Simulation summary

compound	space group	functional	result
orthorhombic TlSrVO4	P212121	r2SCAN	Tl root mean square displacement (1D RMSD) at 0 K 0.040 Å; Sr root mean square displacement (1D RMSD) at 0 K 0.042 Å; V root mean square displacement (1D RMSD) at 0 K 0.040 Å; O root mean square displacement (1D RMSD) at 0 K 0.066 Å
monoclinic Ag2Ga2TeSe3	C2	r2SCAN+rVV10	Ag root mean square displacement (1D RMSD) at 0 K 0.055 Å; Ga root mean square displacement (1D RMSD) at 0 K 0.046 Å; Te root mean square displacement (1D RMSD) at 0 K 0.042 Å; Se root mean square displacement (1D RMSD) at 0 K 0.046 Å
cubic Co21Sn2B6	Fm-3m	r2SCAN	Co root mean square displacement (1D RMSD) at 0 K 0.040 Å; Sn root mean square displacement (1D RMSD) at 0 K 0.035 Å; B root mean square displacement (1D RMSD) at 0 K 0.061 Å
Cu2CdSnSe3S	Cm	r2SCAN	Cu root mean square displacement (1D RMSD) at 0 K 0.056 Å; Cd root mean square displacement (1D RMSD) at 0 K 0.046 Å; Sn root mean square displacement (1D RMSD) at 0 K 0.039 Å; Se root mean square displacement (1D RMSD) at 0 K 0.044 Å; S root mean square displacement (1D RMSD) at 0 K 0.052 Å
orthorhombic Cs2Pt3Se4	Fmmm	r2SCAN+rVV10	Cs root mean square displacement (1D RMSD) at 0 K 0.049 Å; Pt root mean square displacement (1D RMSD) at 0 K 0.035 Å; Se root mean square displacement (1D RMSD) at 0 K 0.043 Å
monoclinic Cd2Si2AsP3	C2	r2SCAN	Cd root mean square displacement (1D RMSD) at 0 K 0.044 Å; Si root mean square displacement (1D RMSD) at 0 K 0.048 Å; As root mean square displacement (1D RMSD) at 0 K 0.041 Å; P root mean square displacement (1D RMSD) at 0 K 0.049 Å
Ba3SrN2F2	Cm	r2SCAN	Ba root mean square displacement (1D RMSD) at 0 K 0.040 Å; Sr root mean square displacement (1D RMSD) at 0 K 0.043 Å; N root mean square displacement (1D RMSD) at 0 K 0.072 Å; F root mean square displacement (1D RMSD) at 0 K 0.079 Å
monoclinic Cd2Sn2Sb3P	C2	r2SCAN+rVV10	Cd root mean square displacement (1D RMSD) at 0 K 0.048 Å; Sn root mean square displacement (1D RMSD) at 0 K 0.041 Å; Sb root mean square displacement (1D RMSD) at 0 K 0.041 Å; P root mean square displacement (1D RMSD) at 0 K 0.052 Å
monoclinic GeAsP	C2	r2SCAN+rVV10	Ge root mean square displacement (1D RMSD) at 0 K 0.042 Å; As root mean square displacement (1D RMSD) at 0 K 0.044 Å; P root mean square displacement (1D RMSD) at 0 K 0.051 Å
rhombohedral CdIn4P4S	R3m	r2SCAN+rVV10	Cd root mean square displacement (1D RMSD) at 0 K 0.046 Å; In root mean square displacement (1D RMSD) at 0 K 0.041 Å; P root mean square displacement (1D RMSD) at 0 K 0.050 Å; S root mean square displacement (1D RMSD) at 0 K 0.053 Å
SrZrSi2O7	C2	r2SCAN	Sr root mean square displacement (1D RMSD) at 0 K 0.043 Å; Zr root mean square displacement (1D RMSD) at 0 K 0.032 Å; Si root mean square displacement (1D RMSD) at 0 K 0.040 Å; O root mean square displacement (1D RMSD) at 0 K 0.057 Å
monoclinic Ga2Te2S	Cc	r2SCAN+rVV10	Ga root mean square displacement (1D RMSD) at 0 K 0.046 Å; Te root mean square displacement (1D RMSD) at 0 K 0.040 Å; S root mean square displacement (1D RMSD) at 0 K 0.061 Å